Computed values

When the reaction Hf(CH3)2(Cp)* → Hf(CH3)(Cp)* + CH3* on Hf/N-terminated HfN(100) is calculated with rev-vdW-DF2 (remark: this method puts whole depositions too far uphill), the reaction energy (each species adsorbed separately) is 0.25 eV.
We ran TASK on r2SCAN geometries on F-43m GaAs containing 6.9×10²⁰ cm⁻³ of Zr_Ga defects (3.12% of Ga sites) (non-SOC calculation, ordered array of neutral impurities, host at its undoped r2SCAN lattice constants) (remark: not checked against measurements) and found that its mean energy of the majority-spin Zr d level in the conduction band (above the valence band edge) is 2.61 eV, its bottom of the majority-spin Zr d level in the conduction band (above the valence band edge) is 2.30 eV, its top of the majority-spin Zr d level in the conduction band (above the valence band edge) is 2.78 eV, its filling of the majority-spin Zr d level in the conduction band is 0.0 % and its share on Zr of the majority-spin Zr d level in the conduction band is 32 %.